Computed values

We ran DD-RSH-CAM on Bi on Se's site in cristobalite-like GeSe2 (I-42d) (remark: this method missed its lab check on levels) and found that its zero-phonon transition energy for hole capture by the q = -1 defect is 1.99 eV, its relaxation energy for hole capture in charge state -1 is 0.22 eV, its average phonon energy for hole capture in charge state -1 is 24 meV, its lower limit of the Huang-Rhys parameter for hole capture at q = -1 is 9.2, its classical barrier for nonradiative hole capture in charge state -1 is 3.57 eV and its Eem (radiative h⁺ capture, initial charge -1) is 1.77 eV. We ran DFT-HSE06 on Re on Y's site in rhombohedral YOF (R-3m) and found that its zero-phonon transition energy for hole capture by the q = +1 defect is 3.79 eV, its relaxation energy for hole capture in charge state +1 is 1.75 eV, its average phonon energy for hole capture in charge state +1 is 64 meV, its lower limit of the Huang-Rhys parameter for hole capture at q = +1 is 27.4, its classical barrier for nonradiative hole capture in charge state +1 is 0.60 eV and its Eem (radiative h⁺ capture, initial charge +1) is 2.04 eV. We ran r2SCAN+rVV10 with HSE06 band edges on Mn on Hf's site in 1T-HfS2 (P-3m1) (remark: this method missed its lab check on levels) and found that its zero-phonon transition energy for hole capture by the q = -1 defect is 1.05 eV, its relaxation energy for hole capture in charge state -1 is 0.50 eV, its average phonon energy for hole capture in charge state -1 is 28 meV, its lower limit of the Huang-Rhys parameter for hole capture at q = -1 is 17.9, its classical barrier for nonradiative hole capture in charge state -1 is 0.15 eV and its luminescence band width at 300 K for capture of a hole by the defect with charge -1 is 0.40 eV. When Ti_i in AlInP2 (P-4m2) is calculated with DD-RSH-CAM (remark: a lower state may be missing; this method missed its lab check on levels), the zero-phonon line (ZPL) for electron capture at q = +2 is 1.34 eV, the relaxation energy for electron capture in charge state +2 is 0.61 eV, the peak photon energy emitted if electron capture by the +2 charge state is radiative is 0.73 eV and the luminescence band width at 300 K for capture of an electron by the defect with charge +2 is 0.42 eV. We ran DFT-HSE06 on Pd_i in GeAsSe (Pnna) (remark: a lower state may be missing; this method missed its lab check on levels) and found that its zero-phonon line (ZPL) for electron capture at q = +1 is 1.47 eV, its relaxation energy for electron capture in charge state +1 is 0.33 eV, its mean phonon energy of the q → q − 1 electron-capture transition with q = +1 is 12 meV, its classical electron capture barrier ΔEb (initial charge +1) is 1.00 eV, its peak photon energy emitted if electron capture by the +1 charge state is radiative is 1.14 eV and its luminescence band width at 300 K for capture of an electron by the defect with charge +1 is 0.31 eV. We ran DD-RSH-CAM on Be_Hf in zircon-type HfSiO4 (remark: a charge may not be stable) and found that its zero-phonon line (ZPL) for electron capture at q = -1 is 6.16 eV, its relaxation energy for electron capture in charge state -1 is 1.63 eV, its mean phonon energy of the q → q − 1 electron-capture transition with q = -1 is 85 meV, its lower-bound estimate of the Huang–Rhys parameter S for electron trapping in charge state -1 is 19.3, its classical electron capture barrier ΔEb (initial charge -1) is 3.15 eV and its peak photon energy emitted if electron capture by the -1 charge state is radiative is 4.53 eV. When Mo_i in 2H-WS2 (P63/mmc) is calculated with DFT-HSE06 (remark: a lower state may be missing; this method missed its lab check on levels), the zero-phonon line (ZPL) for electron capture at q = +2 is 1.12 eV, the relaxation energy for electron capture in charge state +2 is 0.07 eV, the peak photon energy emitted if electron capture by the +2 charge state is radiative is 1.05 eV and the luminescence band width at 300 K for capture of an electron by the defect with charge +2 is 0.14 eV. We ran DFT-HSE06 on Ru_In in Al3InP4 (P-43m) (ordered phase of the alloy) and found that its zero-phonon line (ZPL) for electron capture at q = +1 is 1.33 eV, its relaxation energy for electron capture in charge state +1 is 0.24 eV, its mean phonon energy of the q → q − 1 electron-capture transition with q = +1 is 37 meV, its lower-bound estimate of the Huang–Rhys parameter S for electron trapping in charge state +1 is 6.4, its classical electron capture barrier ΔEb (initial charge +1) is 1.24 eV and its peak photon energy emitted if electron capture by the +1 charge state is radiative is 1.09 eV. When Mo_Ti in anatase TiO2 is calculated with DFT-HSE06, the zero-phonon transition energy for hole capture by the q = +1 defect is 2.81 eV, the relaxation energy for hole capture in charge state +1 is 0.97 eV, the average phonon energy for hole capture in charge state +1 is 86 meV, the lower limit of the Huang-Rhys parameter for hole capture at q = +1 is 11.3, the classical barrier for nonradiative hole capture in charge state +1 is 0.87 eV and the Eem (radiative h⁺ capture, initial charge +1) is 1.84 eV. When Pd_i in rhombohedral TiBaO3 (R3m) is calculated with DD-RSH-CAM (remark: a lower state may be missing; a charge may not be stable; this method missed its lab check on levels), the zero-phonon transition energy for hole capture by the q = +1 defect is 3.54 eV, the relaxation energy for hole capture in charge state +1 is 1.62 eV, the average phonon energy for hole capture in charge state +1 is 61 meV, the classical barrier for nonradiative hole capture in charge state +1 is 0.57 eV, the Eem (radiative h⁺ capture, initial charge +1) is 1.92 eV and the luminescence band width at 300 K for capture of a hole by the defect with charge +1 is 0.81 eV. When interstitial C in zinc-blende ZnS (F-43m) is calculated with r2SCAN with HSE06 band edges (remark: a lower state may be missing), the zero-phonon line (ZPL) for electron capture at q = +1 is 1.99 eV, the relaxation energy for electron capture in charge state +1 is 0.60 eV, the mean phonon energy of the q → q − 1 electron-capture transition with q = +1 is 49 meV, the lower-bound estimate of the Huang–Rhys parameter S for electron trapping in charge state +1 is 12.2, the classical electron capture barrier ΔEb (initial charge +1) is 0.82 eV and the luminescence band width at 300 K for capture of an electron by the defect with charge +1 is 0.47 eV. We ran DD-RSH-CAM on Sn on P's site in Ga3AlP4 (P-43m) (an ordered alloy) (remark: this method missed its lab check on levels) and found that its zero-phonon line (ZPL) for electron capture at q = 0 is 1.55 eV, its relaxation energy for electron capture in charge state 0 is 0.32 eV, its mean phonon energy of the q → q − 1 electron-capture transition with q = 0 is 36 meV, its lower-bound estimate of the Huang–Rhys parameter S for electron trapping in charge state 0 is 8.9, its classical electron capture barrier ΔEb (initial charge 0) is 1.17 eV and its peak photon energy emitted if electron capture by the 0 charge state is radiative is 1.23 eV. When Ti_Si in zircon (ZrSiO4) is calculated with DD-RSH-CAM (remark: this method missed its lab check on levels), the zero-phonon transition energy for hole capture by the q = -1 defect is 6.06 eV, the relaxation energy for hole capture in charge state -1 is 1.32 eV, the average phonon energy for hole capture in charge state -1 is 95 meV, the lower limit of the Huang-Rhys parameter for hole capture at q = -1 is 14.0, the classical barrier for nonradiative hole capture in charge state -1 is 4.25 eV and the Eem (radiative h⁺ capture, initial charge -1) is 4.74 eV. When Sr_B in cubic BAs is calculated with DFT-HSE06 (remark: not checked against measurements), the zero-phonon transition energy for hole capture by the q = -1 defect is 0.92 eV. When Ir_C in Si2CN4 (Aea2) is calculated with r2SCAN with HSE06 band edges, the zero-phonon line (ZPL) for electron capture at q = 0 is 3.21 eV, the relaxation energy for electron capture in charge state 0 is 0.82 eV and the luminescence band width at 300 K for capture of an electron by the defect with charge 0 is 0.68 eV. When Pb_Mg in Zn7MgSe8 (F-43m) (ordered phase of the alloy) is calculated with DFT-HSE06, the zero-phonon line (ZPL) for electron capture at q = +1 is 1.33 eV, the relaxation energy for electron capture in charge state +1 is 0.32 eV, the mean phonon energy of the q → q − 1 electron-capture transition with q = +1 is 24 meV, the lower-bound estimate of the Huang–Rhys parameter S for electron trapping in charge state +1 is 13.3, the classical electron capture barrier ΔEb (initial charge +1) is 0.81 eV and the peak photon energy emitted if electron capture by the +1 charge state is radiative is 1.01 eV. We ran r2SCAN+rVV10 with HSE06 band edges on Nb on Pb's site in rock-salt PbSe (Fm-3m) (remark: this method missed its lab check on levels) and found that its zero-phonon transition energy for hole capture by the q = +2 defect is 0.50 eV, its relaxation energy for hole capture in charge state +2 is 0.20 eV, its average phonon energy for hole capture in charge state +2 is 19 meV, its lower limit of the Huang-Rhys parameter for hole capture at q = +2 is 10.4, its classical barrier for nonradiative hole capture in charge state +2 is 0.12 eV and its luminescence band width at 300 K for capture of a hole by the defect with charge +2 is 0.24 eV. When vanadium (V, which isn't a vacancy) on Zn's site in MgZnSe2 (P-4m2) (an ordered alloy) is calculated with DFT-HSE06 (remark: this method missed its lab check on levels), the zero-phonon transition energy for hole capture by the q = 0 defect is 1.52 eV, the relaxation energy for hole capture in charge state 0 is 0.46 eV, the average phonon energy for hole capture in charge state 0 is 27 meV, the lower limit of the Huang-Rhys parameter for hole capture at q = 0 is 17.4, the classical barrier for nonradiative hole capture in charge state 0 is 0.60 eV and the Eem (radiative h⁺ capture, initial charge 0) is 1.06 eV. We ran r2SCAN with HSE06 band edges on Pd_W in WO3 (P21/c) and found that its zero-phonon line (ZPL) for electron capture at q = +1 is 1.74 eV, its relaxation energy for electron capture in charge state +1 is 1.01 eV, its mean phonon energy of the q → q − 1 electron-capture transition with q = +1 is 90 meV and its classical electron capture barrier ΔEb (initial charge +1) is 0.13 eV. When Bi_S in zinc-blende CdS is calculated with DFT-HSE06 (remark: not checked against measurements), the zero-phonon transition energy for hole capture by the q = -1 defect is 1.52 eV, the relaxation energy for hole capture in charge state -1 is 0.40 eV, the average phonon energy for hole capture in charge state -1 is 23 meV, the lower limit of the Huang-Rhys parameter for hole capture at q = -1 is 17.7, the classical barrier for nonradiative hole capture in charge state -1 is 0.78 eV and the Eem (radiative h⁺ capture, initial charge -1) is 1.12 eV. We ran r2SCAN with HSE06 band edges on Pb_Al in Al7BN8 (Cm) (atomically ordered alloy, substitution at the 4b Wyckoff site, 4 neighbouring N atoms, average site–N distance 1.90 Å) (remark: this method missed its lab check on levels) and found that its zero-phonon transition energy for hole capture by the q = 0 defect is 3.19 eV, its relaxation energy for hole capture in charge state 0 is 0.83 eV, its average phonon energy for hole capture in charge state 0 is 73 meV, its lower limit of the Huang-Rhys parameter for hole capture at q = 0 is 11.4, its classical barrier for nonradiative hole capture in charge state 0 is 1.68 eV and its luminescence band width at 300 K for capture of a hole by the defect with charge 0 is 0.61 eV. When Au_i in corundum-type Ga2O3 is calculated with DFT-HSE06 (remark: a lower state may be missing; a charge may not be stable; the guest may have taken a host atom's site; this method missed its lab check on levels), the zero-phonon line (ZPL) for electron capture at q = +3 is 2.34 eV, the relaxation energy for electron capture in charge state +3 is 1.59 eV, the mean phonon energy of the q → q − 1 electron-capture transition with q = +3 is 73 meV, the lower-bound estimate of the Huang–Rhys parameter S for electron trapping in charge state +3 is 21.9 and the classical electron capture barrier ΔEb (initial charge +3) is 0.09 eV. We ran DD-RSH-CAM on Cr_Mg in Zn3MgSe4 (P-43m) (ordered phase of the alloy) (remark: this method missed its lab check on levels) and found that its zero-phonon line (ZPL) for electron capture at q = +1 is 2.85 eV, its relaxation energy for electron capture in charge state +1 is 0.43 eV, its mean phonon energy of the q → q − 1 electron-capture transition with q = +1 is 25 meV, its lower-bound estimate of the Huang–Rhys parameter S for electron trapping in charge state +1 is 17.5, its classical electron capture barrier ΔEb (initial charge +1) is 3.36 eV and its peak photon energy emitted if electron capture by the +1 charge state is radiative is 2.41 eV. We ran DD-RSH-CAM on Pd_i in Al3GaP4 (P-43m) (ordered phase of the alloy) (remark: a lower state may be missing; this method missed its lab check on levels) and found that its zero-phonon line (ZPL) for electron capture at q = +1 is 2.20 eV, its relaxation energy for electron capture in charge state +1 is 0.64 eV, its peak photon energy emitted if electron capture by the +1 charge state is radiative is 1.56 eV and its luminescence band width at 300 K for capture of an electron by the defect with charge +1 is 0.44 eV. We ran DFT-HSE06 on Ni_i in bixbyite Dy2O3 (remark: a lower state may be missing; this method missed its lab check on levels) and found that its zero-phonon transition energy for hole capture by the q = +1 defect is 2.75 eV, its relaxation energy for hole capture in charge state +1 is 1.70 eV, its Eem (radiative h⁺ capture, initial charge +1) is 1.05 eV and its luminescence band width at 300 K for capture of a hole by the defect with charge +1 is 0.77 eV. We ran r2SCAN with HSE06 band edges on Au_i in AlGa7As8 (F-43m) (ordered phase of the alloy) (remark: a lower state may be missing) and found that its zero-phonon transition energy for hole capture by the q = -1 defect is 1.07 eV, its relaxation energy for hole capture in charge state -1 is 0.29 eV, its average phonon energy for hole capture in charge state -1 is 18 meV, its lower limit of the Huang-Rhys parameter for hole capture at q = -1 is 15.8, its classical barrier for nonradiative hole capture in charge state -1 is 0.51 eV and its luminescence band width at 300 K for capture of a hole by the defect with charge -1 is 0.30 eV. When Ir_Zn in zinc-blende ZnSe is calculated with r2SCAN with HSE06 band edges, the zero-phonon line (ZPL) for electron capture at q = +1 is 1.62 eV, the relaxation energy for electron capture in charge state +1 is 0.23 eV, the mean phonon energy of the q → q − 1 electron-capture transition with q = +1 is 23 meV, the lower-bound estimate of the Huang–Rhys parameter S for electron trapping in charge state +1 is 9.8, the classical electron capture barrier ΔEb (initial charge +1) is 2.12 eV and the luminescence band width at 300 K for capture of an electron by the defect with charge +1 is 0.26 eV. When Cr_i in Al2SbAs (P-4m2) (ordered phase of the alloy) is calculated with DD-RSH-CAM (remark: a lower state may be missing; a charge may not be stable; this method missed its lab check on levels), the zero-phonon line (ZPL) for electron capture at q = +2 is 1.17 eV, the relaxation energy for electron capture in charge state +2 is 0.15 eV, the mean phonon energy of the q → q − 1 electron-capture transition with q = +2 is 31 meV, the lower-bound estimate of the Huang–Rhys parameter S for electron trapping in charge state +2 is 4.6, the classical electron capture barrier ΔEb (initial charge +2) is 1.82 eV and the peak photon energy emitted if electron capture by the +2 charge state is radiative is 1.03 eV. We ran r2SCAN with HSE06 band edges on Mo_i in ZnMgO2 (Pmc21) (ordered phase of the alloy) (remark: a lower state may be missing; an unsure finite-size correction; a charge may not be stable) and found that its zero-phonon line (ZPL) for electron capture at q = +3 is 1.96 eV, its relaxation energy for electron capture in charge state +3 is 1.01 eV and its classical electron capture barrier ΔEb (initial charge +3) is 0.22 eV. We ran r2SCAN with HSE06 band edges + a polaron self-interaction correction on Ca on Zr's site in HfZrO4 (Cmmm) and found that its zero-phonon line (ZPL) for electron capture at q = -1 is 4.48 eV, its relaxation energy for electron capture in charge state -1 is 1.32 eV, its mean phonon energy of the q → q − 1 electron-capture transition with q = -1 is 50 meV, its lower-bound estimate of the Huang–Rhys parameter S for electron trapping in charge state -1 is 26.4, its classical electron capture barrier ΔEb (initial charge -1) is 1.88 eV and its luminescence band width at 300 K for capture of an electron by the defect with charge -1 is 0.70 eV. When Ca on Mo's site in 3R-MoS2 (R3m) is calculated with DFT-HSE06, the zero-phonon line (ZPL) for electron capture at q = -1 is 0.65 eV, the relaxation energy for electron capture in charge state -1 is 0.04 eV, the peak photon energy emitted if electron capture by the -1 charge state is radiative is 0.61 eV and the luminescence band width at 300 K for capture of an electron by the defect with charge -1 is 0.11 eV. When N_i in Al8SbAs7 (F-43m) (ordered phase of the alloy) is calculated with DFT-HSE06 (remark: a lower state may be missing; this method missed its lab check on levels), the zero-phonon transition energy for hole capture by the q = -1 defect is 1.17 eV, the relaxation energy for hole capture in charge state -1 is 0.42 eV, the average phonon energy for hole capture in charge state -1 is 38 meV, the lower limit of the Huang-Rhys parameter for hole capture at q = -1 is 11.2, the classical barrier for nonradiative hole capture in charge state -1 is 0.33 eV and the Eem (radiative h⁺ capture, initial charge -1) is 0.75 eV.